Calculated properties

[AM05] AlGaAs2 (space group No. 8), (010) surface plane, t_film = 7.9 Å (remark: doubtful: it includes the strain energy of another functional's geometry): γ_surf = 0.62 J/m²
[MACE-MPA-0 (machine-learned potential)] Ba2LaNbO6 (space group C2/m), (010) surface, 6.1 Å film: γ_surf = 0.92 J/m²
[MACE-MPA-0 (machine-learned potential)] SnGeO4 (space group No. 14), (010) surface plane, t_film = 9.8 Å: γ_surf = 1.06 J/m²
[PBE] In4GaSb5 (space group No. 119), (100) surface plane, t_film = 7.0 Å: γ_surf = 0.40 J/m²
[PBE] Al2PAs (space group No. 160), (11-20) surface plane, t_film = 7.9 Å (remark: doubtful: it includes the strain energy of another functional's geometry): γ_surf = 0.77 J/m²
[PBE] BaCd2P2 (space group No. 164), (10-11) surface plane, t_film = 10.3 Å: γ_surf = 0.35 J/m²
[PBEsol] B2 MgSc (space group Pm-3m), (110) surface, 5.0 Å film: γ_surf = 1.06 J/m²
[PET-OMAD-S (machine-learned potential)] Cd2Hg2ZnTe5 (space group R3m), (11-20) surface, 4.6 Å film: γ_surf = 0.19 J/m²